Computed values

Compound	Space group	Theory	Remark	E_f [eV/atom]
FeCoNi₂B₄	Pm, #6	PBE	-	-0.34
Mo2S3Se	P3m1	PBE	doubtful: it includes the strain energy of another functional's geometry	-0.82
NbLi	Pm3̄m, #221	PBEsol	-	0.69
RuCo₂PtSi₈	Pmmm, #47	r²SCAN	-	-0.40
PbZnSSe	Pmm2, #25	PBE	-	-0.47
In4Ga4P3As5	P3m1	MACE-MPA-0 (machine-learned potential)	-	-0.27
MgNiF4	Cmmm	PBE	doubtful: it includes the strain energy of another functional's geometry	-2.65
PbSi₂C₂Sn	P3m1, #156	PBE	doubtful: it includes the strain energy of another functional's geometry	0.09
MgZn₂Se₃	Imm2, #44	MACE-MPA-0 (machine-learned potential)	-	-0.89
TiTaVSi₆	P2, #3	vdW-DF-cx	doubtful: it includes the strain energy of another functional's geometry	-0.56
ScInGaN3	C2/m	PET-OMat-S (machine-learned potential)	-	-0.51
LiTi₂N₃	Cmcm, #63	revPBE	doubtful: it includes the strain energy of another functional's geometry	-1.25